Computed values

Task: estimate the PBEsol result for hexagonal HfTi2S3 (space group P-62c).
Answer: volume 15 A^3/atom